compound  space group  case  method  remark  result
AgMnTiS4  Imma, #74  -  PBEsol+DMFT  -  largest lasting moment of a d shell in the paramagnet 3.397 μB; largest instantaneous moment of a d shell 3.602 μB
Nb2NiSi2  Immm, #71  substitutional vanadium impurity at the Nb site, 7.14% V  r2SCAN  -  lattice constant a 3.621 Å; lattice constant b 5.031 Å; lattice constant c 7.702 Å; mean distance from the doped site to its 15 nearest neighbours 2.887 Å; change in volume per atom -0.727 %
Nb2AuC  R3m, #160  (11-20) face, 4.7 Å film  HSE06  -  density of states within about 0.2 eV of the Fermi level 0.536 states/eV per atom
Hf2TiCu4Si4  C2/m  neutral Cu-on-Si antisite (next to 6 Cu, 2 Hf and 1 Ti), 33-atom cell, from the pure elements  PET-OMat-S (machine-learned potential)  -  defect formation energy 1.00 eV
ScAl2N3  P3m1, #156  neutral Al monovacancy (V_Al) (site 1 of 4), 48-atom cell, from the pure elements  PET-OMat-S (machine-learned potential)  -  defect formation energy 8.21 eV
Al6P2AsSb3  P3m1, #156  neutral P monovacancy (V_P) (site 2 of 2), 48-atom cell, from the pure elements  PBEsol  doubtful  defect formation energy 3.17 eV
Rh7Al  Fm-3m  neutral Rh vacancy (next to 2 Al and 10 Rh), 32-atom cell  mBEEF  -  density of states within about 0.4 eV of the Fermi level 0.937 states/eV per atom
MgHN  Ama2, #40  (110) face, 7.0 Å film  rev-vdW-DF2  -  ionization energy 4.75 eV
YP5  P21/m, #11  (001) face, 15.5 Å film  r²SCAN+rVV10  -  surface energy 1.74 J/m2
LaY5P2As4  C2/m, #12  -  r2SCAN  -  volume 24.9 Å³/atom
Ni5Cu  P4/mmm, #123  (101) face, 7.2 Å film  HSE06  doubtful  work function 4.08 eV
Cu3AgTiTe4  I222  -  PBEsol  -  median energy of the optical transitions 2.432 eV; energy of mixing from Cu4TiTe4 and Ag4TiTe4 in the I-42m structure 3.900 meV/atom
SiAsS  P-1  sheet, 4 layers  HSE06+D3  doubtful: the cell may not be fully relaxed  cleavage energy 0.22 J/m2
Hf2Pt2InSb  I-42d, #122  (110) face, 6.7 Å film  PBEsol  -  surface energy 1.88 J/m2
La2Zn2CdGa2  C2/m, #12  -  SevenNet-0 (machine-learned potential)  -  bulk modulus 58 GPa
B3PAsSb  Cm, #8  (010) face, 6.8 Å film  HISS+SOC  -  ionization energy 6.09 eV
CaNiSi2  Cmcm, #63  (001) face, 7.8 Å film  mBEEF  doubtful: it includes the strain energy of another functional's geometry  surface energy 1.26 J/m2
Hf5ZrN4O6  Cm, #8  neutral Hf monovacancy (V_Hf) (site 4 of 5), 32-atom cell  B3LYP  -  calculated widest gap near the Fermi level 2.290 eV; calculated gap between filled and empty levels 1.328 eV; net spin moment of the cell 4 μB; largest spin moment on one atom 1.291 μB
Sr2Mg2SiGe  P4mm  neutral Sr vacancy (next to 4 Ge, 4 Mg and 1 Si), 24-atom cell, from the pure elements  MACE-MPA-0 (machine-learned potential)  -  defect formation energy 2.25 eV
RbKPdBr₄  Pmmm  neutral antisite K on the Rb sublattice, 28-atom supercell, referenced to the pure elements  r2SCAN  -  defect formation energy 0.08 eV
Tl2Hg3Se4  C2/c, #15  -  r2SCAN  -  lattice constant a 12.27 Å; lattice constant b 6.968 Å; lattice constant c 13.66 Å
Ca4Cu3Zn  Pmm2, #25  neutral Zn monovacancy (V_Zn), 32-atom cell, from the pure elements  PBEsol  -  defect formation energy 0.84 eV
Ta5Nb2MoC8  C2/m, #12  substitutional Zr impurity at the Nb site (Zr_Nb), 1 in 4  PBEsol  -  density of states within about 0.4 eV of the Fermi level 0.329 states/eV per atom
OsSbTe  P21/c, #14  (100) face, 12.1 Å film  HSE06  doubtful: it includes the strain energy of another functional's geometry  surface energy 1.18 J/m2